DFT results

[DFT (PBEsol)] BaNi2Sn2Sr [P2_1/m, #11], 2 + 2 superlattice: enthalpy of formation = -0.48 eV per atom
[r2SCAN meta-GGA] CuRhZr2 [Cmmm, #65], 2 + 2 superlattice: net magnetization = 0.08 μ_B/atom
[DFT (PBEsol)] ScSbIn2O6 [R3], 2 + 2 superlattice: V/N = 12.9 Å³/atom
[r2SCAN+rVV10] HfN2Sc [P4/mmm, #123] (remark: doubtful: it includes the strain energy of another functional's geometry): enthalpy of formation = -2.26 eV per atom
[optPBE-vdW] L12 MnNi3 [Pm-3m, #221] (remark: doubtful: it includes the strain energy of another functional's geometry): enthalpy of formation = -0.09 eV per atom
[DFT (PBEsol)] Cd5Mg5Y2 [Pmmm, #47], 1 + 1 superlattice: DOS within ~0.4 eV of EF = 0.516 states/eV per atom
[r2SCAN meta-GGA] AgCuO2P2Th2 [P-4m2, #115]: calculated VBM–CBM gap = 0.00 eV
[HSE06 hybrid DFT] Al2Co2NbRu2Ta [P-4m2, #115], 1 + 1 superlattice: net magnetization = 0.25 μ_B/atom
[HSE06 hybrid DFT] In2SSe [P4/nmm, #129], 4 + 4 superlattice: V/N = 23.9 Å³/atom
[AM05] As2LaTe2Y [Pmc2_1, #26], 1 + 1 superlattice (remark: doubtful: it includes the strain energy of another functional's geometry): enthalpy of formation = -1.22 eV per atom
[DFT (PBEsol)] CoCrFeRu [I-4m2, #119], 3 + 3 superlattice (remark: doubtful): mass per unit volume = 9.855 g/cm³, mean distance to the closest neighbouring atom = 2.501 Å, cell length a = 3.580 Å, c = 21.13 Å, mean Fe–neighbor distance (12 nearest neighbors) = 2.522 Å, mean Co–neighbor distance (12 nearest neighbors) = 2.513 Å
[vdW-DF3-opt2] Co2CuO4Pt [P2/c, #13], 2 + 2 superlattice: V/N = 10.1 Å³/atom